First-principles data

Task: estimate the TASK on r2SCAN geometries result for P63mc AlN containing 1.3×10²¹ cm⁻³ of Sn_Al substitutional defects (2.78% of Al sites) (neutral dopants in a periodic supercell, undoped r2SCAN lattice parameters, without SOC) (remark: not checked against measurements).
Answer: calculated mean energy of the minority-spin Sn s level in the gap (above the valence band edge) 4.98 eV, calculated bottom of the minority-spin Sn s level in the gap (above the valence band edge) 4.77 eV, calculated top of the minority-spin Sn s level in the gap (above the valence band edge) 5.07 eV, filling of the minority-spin Sn s level in the gap 0.0 % and share on Sn of the minority-spin Sn s level in the gap 31 %